{"formula": "PtCuAu₂", "sg": "R3m, rhombohedral", "xc": "DFT-r2SCAN", "imaginary part of the interband dielectric function at 3 eV": 8.6, "imaginary part of the interband dielectric function at 5 eV": 5.1}
{"formula": "Au₂PtIn", "sg": "I-4m2, tetragonal", "xc": "DFT-r2SCAN", "imaginary part of the interband dielectric function at 3 eV": 15, "imaginary part of the interband dielectric function at 5 eV": 7.0}
{"formula": "ScAuGa₅", "sg": "P4/mmm, tetragonal", "xc": "DFT-r2SCAN", "imaginary part of the interband dielectric function at 3 eV": 16, "imaginary part of the interband dielectric function at 5 eV": 6.9}
{"formula": "Y₃CuZn₂", "sg": "Cmmm, orthorhombic", "xc": "DFT-r2SCAN", "imaginary part of the interband dielectric function at 3 eV": 11, "imaginary part of the interband dielectric function at 5 eV": 5.6}
{"formula": "Sr₂YHfAs₄", "sg": "P2/m, monoclinic", "xc": "r2SCAN+rVV10", "imaginary part of the interband dielectric function at 3 eV": 5.4, "imaginary part of the interband dielectric function at 5 eV": 8.5}
{"formula": "Ba₂Ag₄SnGe₃", "sg": "P-4m2, tetragonal", "xc": "DFT-r2SCAN", "imaginary part of the interband dielectric function at 0.5 eV": 50, "imaginary part of the interband dielectric function at 0.75 eV": 31, "imaginary part of the interband dielectric function at 1 eV": 32, "imaginary part of the interband dielectric function at 1.25 eV": 16, "imaginary part of the interband dielectric function at 1.5 eV": 9.8, "imaginary part of the interband dielectric function at 2 eV": 7.3}
{"formula": "ZrPdAs₂", "sg": "P4/nmm, tetragonal", "xc": "DFT-r2SCAN", "imaginary part of the interband dielectric function at 3 eV": 15, "imaginary part of the interband dielectric function at 5 eV": 8.5}
{"formula": "SmGa₂", "sg": "P6/mmm, hexagonal", "xc": "DFT-r2SCAN", "imaginary part of the interband dielectric function at 3 eV": 14, "imaginary part of the interband dielectric function at 5 eV": 10}
{"formula": "BaSrZn2", "sg": "P4/mmm", "xc": "DFT-r2SCAN", "imaginary part of the interband dielectric function at 3 eV": 3.4, "imaginary part of the interband dielectric function at 5 eV": 3.5}
{"formula": "Sr2Pt4CuAs3", "sg": "P-4m2", "xc": "DFT-r2SCAN", "imaginary part of the interband dielectric function at 0.5 eV": 32, "imaginary part of the interband dielectric function at 0.75 eV": 18, "imaginary part of the interband dielectric function at 1 eV": 16, "imaginary part of the interband dielectric function at 1.25 eV": 15, "imaginary part of the interband dielectric function at 1.5 eV": 16, "imaginary part of the interband dielectric function at 2 eV": 16}
{"formula": "Sr2MgAu3Sn4", "sg": "P-4m2", "xc": "DFT-r2SCAN", "imaginary part of the interband dielectric function at 3 eV": 13, "imaginary part of the interband dielectric function at 5 eV": 5.1}
{"formula": "Mg₈PdSi₂", "sg": "C2/m, monoclinic", "xc": "DFT-r2SCAN", "imaginary part of the interband dielectric function at 3 eV": 16, "imaginary part of the interband dielectric function at 5 eV": 3.6}
{"formula": "NiPd₂Se₆", "sg": "C2/m, monoclinic", "xc": "r2SCAN+rVV10", "imaginary part of the interband dielectric function at 3 eV": 10, "imaginary part of the interband dielectric function at 5 eV": 4.5}
{"formula": "AgZn₃", "sg": "P6₃/mmc, hexagonal", "xc": "DFT-r2SCAN", "imaginary part of the interband dielectric function at 3 eV": 16, "imaginary part of the interband dielectric function at 5 eV": 2.1}
{"formula": "Y3ZrBi5", "sg": "P63/mcm", "xc": "r2SCAN+rVV10", "imaginary part of the interband dielectric function at 0.5 eV": 18, "imaginary part of the interband dielectric function at 0.75 eV": 34, "imaginary part of the interband dielectric function at 1 eV": 30, "imaginary part of the interband dielectric function at 1.25 eV": 26, "imaginary part of the interband dielectric function at 1.5 eV": 28, "imaginary part of the interband dielectric function at 2 eV": 27}
{"formula": "TiRh₆Ga", "sg": "P4/mmm, tetragonal", "xc": "DFT-r2SCAN", "imaginary part of the interband dielectric function at 0.5 eV": 86, "imaginary part of the interband dielectric function at 0.75 eV": 64, "imaginary part of the interband dielectric function at 1 eV": 63, "imaginary part of the interband dielectric function at 1.25 eV": 54, "imaginary part of the interband dielectric function at 1.5 eV": 54, "imaginary part of the interband dielectric function at 2 eV": 39}